## MgBaF$_4$ (Cmc2$_1$), (010) surface plane, film 14.6 angstroms in thickness
HSE06 hybrid DFT results
ionization energy: 9.42 eV

## CuCaSb (P6$_3$/mmc), (11-20) surface plane, film 8.8 angstroms in thickness
GAM results
ionization energy: 3.94 eV

## BiAsSe (Pnma), (110) surface, 5.2 Å film
mBEEF results
ionization energy: 4.63 eV

## Zr$_2$Sc$_2$O$_7$ (C2/m), (010) surface plane, film 4.4 angstroms in thickness
HSE06 hybrid DFT results
ionization energy: 6.99 eV

## SnLiBr$_3$ (Cmc2$_1$), ultrathin sheet, 1-layer slab
MS2 results
ionization energy: 6.49 eV

## RbCl3 (P-1), (100) surface, 16.5 Å film
DFT (PBEsol) results
ionization energy: 6.80 eV

## TaS2H (R3m), sheet, 1 layer
r2SCAN+D3(BJ) results
ionization energy: 6.90 eV

## ZnCdMg$_2$O$_4$ (I-42m), (100) surface plane, film 4.7 angstroms in thickness
DFT-LDA results
ionization energy: 6.20 eV

## CsH (P6$_3$/mmc), (10-10) surface plane, film 14.9 angstroms in thickness
r2SCAN meta-GGA results
ionization energy: 2.29 eV

## Sb$_2$STe$_2$, ultrathin sheet
BLYP results
remark: doubtful
ionization energy: 5.19 eV

## CaBa$_2$B$_2$S$_6$ (C2/m), (100) surface plane, film 14.9 angstroms in thickness
PBEsol+D3 results
ionization energy: 4.22 eV

## ZnCu$_2$Cl$_4$ (I-42m), (101) surface plane, film 9.5 angstroms in thickness
SOGGA results
ionization energy: 5.46 eV